Crystal & System & Method & Remark & Vacuum level shift relative to the unmodified surface, referenced to the electrostatic potential deep in the slab [eV] \\
\hline
rutile SnO2(110), initially bare, after 9.3 H per nm² were adsorbed & cell area 1.29 nm² & RPBE//r2SCAN+rVV10 & a rebuilt layer, which a real surface needn't reach; sensitive to the slab's thickness & -2.37 \\